Calculated properties

transition-state theory on HSE06-D3(BJ)//r²SCAN+rVV10 with a CCSD(T) cluster correction run on (101) surface of α-cristobalite SiO2 with 4.9 Q³ silanols per nm², reaction O-BH2* + H2O → O-BH(OH)* + H2 (co-reactant's ligand exchange; following O-H* + BH3 → O-BH2* + H2; the grafted B is bonded to one O of the surface), 1.63 nm² surface cell (remark: r2SCAN+rVV10 missed its lab check on barriers) finished: log10 of the reaction rate per free site (s⁻¹) from the gas phase at 1 Torr and 100 °C = -2.1, log10 of the reaction rate per free site (s⁻¹) from the gas phase at 1 Torr and 200 °C = -1.7, log10 of the reaction rate per free site (s⁻¹) from the gas phase at 1 Torr and 300 °C = -1.4, log10 of the reaction rate per free site (s⁻¹) from the gas phase at 1 Torr and 400 °C = -1.2, log10 of the rate constant (s⁻¹) for reaction from the adsorbed state at 100 °C = 0.2, log10 of the rate constant (s⁻¹) for reaction from the adsorbed state at 200 °C = 2.7